Q: What does DFT-r2SCAN give for an interstitial N atom next to Ti incorporated on the Hf sublattice in monoclinic hafnium(IV) oxide (P21/c) (total magnetic moment 1 μB for q = +2 and 0 μB for q = +1) (remark: a lower electronic state was found; other motions may carry the capture; from an extrapolated curve; such barriers missed their lab check, and real ones can be far lower)?
A: The Marcus barrier for electron capture in charge state +2 is 0.36 eV.

Q: What does HISS give for an interstitial H atom next to a Ga vacancy defect in beta-gallium sesquioxide (C2/m) (4-fold O-coordinated Ga site, mean distance 1.84 Å, total magnetic moment 1 μB for q = -1 and 0 μB for q = -2, metastable configuration for q = -2) (remark: the host also self-traps holes; such barriers missed their lab check, and real ones can be far lower)?
A: The Marcus barrier for hole capture in charge state -2 is 0.40 eV.

Q: What does DD-r²SCAN give for Ge incorporated on the Cd sublattice in sphalerite-type cadmium(II) telluride (total magnetic moment 0 μB for q = +2 and 1 μB for q = +1) (remark: such barriers missed their lab check, and real ones can be far lower)?
A: The Marcus barrier for electron capture in charge state +2 is 0.43 eV, the classical barrier to hole trapping by the defect in charge state +1, from configuration-coordinate curves is 0.04 eV and the Marcus barrier for hole capture in charge state +1 is 0.03 eV.

Task: estimate the DD-r²SCAN result for C incorporated on the Si sublattice next to Al incorporated on the Si sublattice in β-trisilicon tetranitride (P63/m) (total spin moment of 1 μB in the 0 charge state and 0 μB in the -1 charge state, with a metastable structure in the 0 charge state) (remark: such barriers missed their lab check, and real ones can be far lower).
Answer: Marcus barrier for hole capture in charge state -1 0.06 eV

Task: estimate the DFT-r2SCAN result for an interstitial N atom next to Ge on a lattice site in diamond cubic elemental silicon (total magnetic moment 0 μB for q = +1 and 1 μB for q = 0) (remark: other motions may carry the capture; such barriers missed their lab check, and real ones can be far lower).
Answer: Marcus barrier for electron capture in charge state +1 0.32 eV

Q: What does DFT-HSE06 give for Rh incorporated on the Ga sublattice in zinc blende gallium monophosphide (F-43m) (total magnetic moment 3 μB for q = -1 and 2 μB for q = -2) (remark: such barriers missed their lab check, and real ones can be far lower)?
A: The Marcus barrier for electron capture in charge state -1 is 0.09 eV.

Q: What does DFT-r2SCAN give for an interstitial O atom next to antisite Si on the C sublattice in 4H-carborundum (C_h site, net magnetic moment 0 μB at q = +2 and 1 μB at q = +1, not the lowest-energy form but a metastable one at q = +1) (remark: one charge is never the lowest (negative U); other motions may carry the capture; such barriers missed their lab check, and real ones can be far lower)?
A: The Marcus barrier for electron capture in charge state +2 is 0.03 eV.

Q: What does HISS give for interstitial O in cubic Y2O3 (Ia-3) (net spin 1 μB at charge +1 and 0 μB at charge 0) (remark: from an extrapolated curve; such barriers missed their lab check, and real ones can be far lower)?
A: The Marcus barrier for electron capture in charge state +1 is 1.76 eV.